rhombohedral TlRb2KCl6 in R-3, rhombohedral by GGA-PBEsol -> effective mass of electrons 0.81 m₀
rhombohedral ordered PbS0.25Se0.5Te0.25 in R3m, rhombohedral by optB88-vdW (remark: doubtful) -> effective mass of electrons 0.14 m₀
orthorhombic HgBeS2 in Pmc21, orthorhombic by SCAN+rVV10 -> effective mass of electrons 0.21 m₀
monoclinic ordered Rb2Te0.5Se0.5S2 in Cm, monoclinic by WC -> effective mass of electrons 0.60 m₀
Au2Ga2SSe3 in C2 by AM05 -> effective mass of electrons 0.11 m₀
orthorhombic BiFr4AsSb4 in Fmm2, orthorhombic by GGA-PBEsol (remark: doubtful: the gap is so narrow that the bands may be inverted) -> effective mass of electrons 0.50 m₀
monoclinic ordered BeSnP0.5As1.5 in C2, monoclinic by GGA-PBEsol -> effective mass of electrons 0.30 m₀
rhombohedral Al4BP5 in R3m, rhombohedral by r²SCAN+D3(BJ)-ATM -> effective mass of electrons 0.22 m₀
orthorhombic TaSr2NO3 in Cmcm, orthorhombic by GGA-PBEsol (remark: doubtful) -> effective mass of electrons 0.27 m₀
monoclinic YIn2Sc3N6 in P2/m, monoclinic by r²SCAN -> effective mass of electrons 0.35 m₀
Cs2NaInBr3Cl3 in Fmm2 by r²SCAN -> effective mass of electrons 0.41 m₀
LiBa2CuSb2 in P-6m2 by DFT-LDA (remark: doubtful: the gap is so narrow that the bands may be inverted) -> effective mass of electrons 0.32 m₀